Computed values

formula & space group & system & functional & remark & trap level E_t − E_v (+4/+3) [eV] & trap depth E_c − E_t (+4/+3) [eV] & trap level E_t − E_v (+3/+2) [eV] & trap depth E_c − E_t (+3/+2) [eV] & trap level E_t − E_v (+2/+1) [eV] & trap depth E_c − E_t (+2/+1) [eV] \\
\hline
monoclinic Zr(PO4)F & C2/c, no. 15 & Zr interstitial (Zr_i) & DD-RSH-CAM & further charges may be stable & 4.59 & 4.09 & 4.94 & 3.74 & 6.49 & 2.19 \\